Compound & Space group & Theory & Incompressibility [GPa] \\
\hline
Ti$_3$InGa$_2$ & P4/mmm & PET-OMAD-S (machine-learned potential) & 112 \\
Sc3Ag2 & P-3m1 & PET-OMat-S (machine-learned potential) & 66 \\
Hg$_4$S$_2$SeTe & Cm & DFT (PBEsol) & 48 \\
ScCoPdIn & F$\bar{4}$3m & HSE06 hybrid DFT & 112 \\